Computed values

At the HSE06 on r2SCAN geometries level, an In atom (bonded to 6 O; to 5 O without the defect; 2.62 Å from the defect) at interstitial H (charge -1; as a hydroxyl; nearest metals Zn at 2.2 Å, Zn at 2.3 Å, In at 2.5 Å, In at 2.6 Å and In at 2.6 Å) in amorphous In-Zn oxide (In:Zn = 1:3) (remark: such values missed their lab check, which had only other elements; a learned potential made the glass; it may ionize in a larger cell; metals trap two of the electrons, and in HSE06 such forms are almost never as stable as charge +1; includes a lasting rearrangement of the glass) shows a QCC C_Q for In-115 of 156 MHz.
According to HSE06 on r2SCAN geometries, an In atom (bonded to 4 O at 2.04 to 2.19 Å) in amorphous In-Ga-Zn oxide (In:Ga:Zn = 3:1:2) (defect-free, quenched sample 5) (remark: such values missed their lab check, which had only other elements; a learned potential made the glass) has a QCC C_Q for In-115 of 307 MHz.
At the HSE06 on r2SCAN geometries level, an In atom (bonded to 5 O at 2.06 to 2.21 Å) in amorphous In-Zn-O with In:Zn = 1:1 (defect-free quenched configuration #4) (remark: such values missed their lab check, which had only other elements; a learned potential made the glass) shows a QCC C_Q for In-115 of 211 MHz.
According to r2SCAN, an In atom (bonded to 6 O at 2.07 to 2.36 Å) in amorphous multicomponent oxide with In, Ga and Zn cations in a mole ratio of 3:1:1 (defect-free quenched configuration #2) (remark: such values missed their lab check, which had only other elements; a learned potential made the glass) has a QCC C_Q for In-115 of 207 MHz and an electric field gradient asymmetry parameter of 0.57.
According to r2SCAN with semicore states, an In atom (bonded to 5 O at 2.08 to 2.24 Å) in InGaZnO₄ (amorphous, low density, 4.75 g/cm³) (defect-free quenched configuration #6) (remark: such values missed their lab check, which had only other elements; a learned potential made the glass) has a QCC C_Q for In-115 of 164 MHz.
According to HSE06 on r2SCAN geometries, an In atom (bonded to 5 O; 3.59 Å from the defect) at an O vacancy holding one H (charge +1; as H on metal; the missing O was bonded to 3 In and 1 Ga; nearest metals Ga at 1.8 Å, In at 2.2 Å, In at 2.3 Å, In at 2.3 Å and In at 3.4 Å) in amorphous multicomponent oxide with In, Ga and Zn cations in a mole ratio of 5:1:3 (remark: such values missed their lab check, which had only other elements; a learned potential made the glass) has a QCC C_Q for In-115 of -368 MHz.
According to HSE06 on r2SCAN geometries, an In atom (bonded to 5 O; 2.60 Å from the defect) at interstitial H (charge -1; as a hydroxyl; nearest metals Ga at 2.4 Å, Ga at 2.4 Å, In at 2.6 Å, In at 2.6 Å and Ga at 3.0 Å) in amorphous multicomponent oxide with In, Ga and Zn cations in a mole ratio of 1:3:2 (remark: such values missed their lab check, which had only other elements; a learned potential made the glass; it may ionize in a larger cell; metals trap two of the electrons, and in HSE06 such forms are almost never as stable as charge +1) has a QCC C_Q for In-115 of 172 MHz.
At the HSE06 on r2SCAN geometries level, an In atom (bonded to 5 O; 3.00 Å from the defect) at interstitial H (charge -1; as H on metal; nearest metals In at 1.8 Å, In at 2.0 Å, Ga at 2.8 Å, In at 3.0 Å and Ga at 3.7 Å) in amorphous In-Ga-O with In:Ga = 3:1 (remark: such values missed their lab check, which had only other elements; a learned potential made the glass; usually not the lowest form at this charge) shows a QCC C_Q for In-115 of 321 MHz.